| Compound | Space group | Case | Functional | Average volume per atom [Å³ per atom] |
|---|---|---|---|---|
| In4Ga3AlN8 | P3m1 | -1.5% biaxial strain in the (11-20) plane | DFT (r2SCAN) | 13.1 |